{"compound": "loss of PF₃ from Cr(CO)₅(PF₃) to give Cr(CO)₅ in the gas phase", "method": "PBE0-D3(BJ)//ωB97X-D3(BJ)", "remark": "not checked against measurements", "BDE at 0 K [eV]": 1.80}
{"compound": "the reaction SiH2I2* → SiHI2* + H* on Si-terminated TaSi2(10-12) precovered with 7.9 CH3 per nm²", "system": "1.53 nm² cell", "method": "rev-vdW-DF2", "remark": "this method missed its lab check on clean surfaces' barriers; the layer has a lower arrangement that the search missed; the surface itself rearranges; the saddle is mainly another motion than the bond's breaking", "transition-state energy relative to the gas-phase reactant [eV]": 0.22}
{"compound": "ordered inverse spinel Zn₂SnO₄", "space_group": "P4₁22, #91", "system": "Mo interstitial (Moᵢ)", "method": "r2SCAN", "remark": "the guest may have taken a host atom's site", "Q_Bader(Mo), q = +4 [e]": 2.29, "Q_Bader(Mo), q = +3 [e]": 1.91}
{"compound": "amorphous InGaZnO₄ surface model (OH coverage = 6.9 nm⁻²)", "system": "band of the bend of OH bonded to Ga (the higher in wavenumber of 2 such; one mode per cell) at the reacting site after the step O-GaMe2* + H2O → O-GaMe(OH)* + CH4 (earlier: GaMe3 binds at O-H and loses Me as CH4), 1.2 nm² surface cell", "method": "rev-vdW-DF2", "remark": "not checked against measurements; one small patch, and a learned potential made the glass; the product may have lower forms", "out-of-plane IR intensity per cell [km/mol]": 0.0}
{"compound": "clean TiN(100)", "system": "reaction W(NtBu)2(NMe2)2 → W(NtBu)2(NMe2)* + NMe2* (dissociative adsorption), 1.16 nm² supercell", "method": "RPBE//r2SCAN+rVV10", "remark": "r2SCAN+rVV10 missed its lab check on barriers; a lower path may exist; crowded by its periodic images", "Ea from the adsorbed state [eV]": 0.81, "transition-state energy relative to the separated reactants [eV]": 1.82, "reverse barrier [eV]": 0.23, "Ea,overall (largest energy increase from any state to a later one) [eV]": 1.82}
{"compound": "SiH₂(SiH₃)-H cluster (silicon model) with its Si-H bond oxidized by H₂O₂ and F⁻ in aqueous solution", "system": "3 additional explicit solvent waters, etchant standard state 1 mol/L, etchant pieces together from the start, non-lowest alternative, multistep oxidation", "method": "DLPNO-CCSD(T)/CBS//B3LYP-D4 plus ωB97M-V/SMD solvation", "remark": "this method missed its lab check", "effective activation Gibbs energy at 25 °C (maximum rise above the lowest preceding minimum, reactants included) [kJ/mol]": 127.0}
{"compound": "4H-SiC", "system": "B–Mg defect pair (B_{C}–Mg_{Si}), 4H polytype, charge -2, spin 1/2, on the quasi-cubic site of C and the quasi-cubic site of Si, about C3v symmetry, nucleus: Si with 4 C at 1.82 to 1.91 Å, 4.95 Å from the atom with the most spin, mean of 3 alike", "method": "r2SCAN on HSE06 geometries", "integrated spin magnetization in the atom's Voronoi volume [electrons]": 0.005}
{"compound": "clean Si(100) (p(2×2), buckled dimers)", "system": "one impact of a neutral 25 eV Br atom, incident perpendicular to a 0 K slab, targeted 0.1 Å from the uppermost Si atom, undeflected path passing 0.10 Å from a top Si atom and 1.82 Å from one 1.4 Å below the top, depths positive below and negative above the uppermost host atom", "method": "r2SCAN molecular dynamics", "remark": "one trajectory, not a mean", "projectile depth after 66.2 fs [angstrom]": -0.20, "projectile depth after 102.8 fs [angstrom]": 1.04, "projectile depth after 210.7 fs [angstrom]": 1.85, "projectile depth after 314 fs [angstrom]": 0.00, "projectile depth after 395 fs [angstrom]": -0.91}